DFT results

- orthorhombic In2AlN3 (indium aluminum nitride) (Cmc21), under biaxial strain of -2.4% in the (100) plane: PET-OMat-S (machine-learned potential) strain energy per atom 13.06 meV atom⁻¹, average in-plane stress (tensile positive) -6.164 GPa
- orthorhombic Sr2CaFeO4 (strontium calcium iron oxide) (Pmmm): SevenNet-0 (machine-learned potential) (remark: without LO-TO splitting) top zone-centre optical mode 554 cm-1
- orthorhombic FePdNi intermetallic (Imm2), -1% [010] uniaxial strain: DFT-PBEsol atomic volume 12.2 Å³/atom
- monoclinic GeSi3O8 (C2), +2% biaxial (001) strain at constant perpendicular cell length: HSE06@PBE theoretical VBM–CBM gap 6.50 eV